Calculations on a surface O atom (bonded to 3 Ti; accepting an H bond from N; 0.1 Å below the adsorbate-free surface's top heavy atom) beside intact adsorbed NMe3 on TiN(111) with a mixed O/OH termination (O:OH = 2:1) filling all sites of the next N layer (adsorption density 1.08 nm⁻²) with r2SCAN+rVV10 (remark: an idealized termination) yield a shortest O–Ti bond length of 2.03 Å, a longest O–Ti bond length of 2.04 Å and a H-bond distance as acceptor, measured to the H on the donor N of 1.31 Å.

With r2SCAN+rVV10, we obtain for one CH4 molecule in amorphous silicon oxycarbide with 9% C and no H (modelled as Si42C10O64) (at one cell's lowest site, centred 3.15 Å from the nearest atom of the undisturbed glass, closest contact H to O 2.77 Å) (remark: not checked against measurements; the glass is a bond-switching model) an incorporation energy E_inc (free-gas reference, negative means bound) of -0.37 eV and a zero-point energy (ZPE) contribution to the energy of solution of 0.04 eV.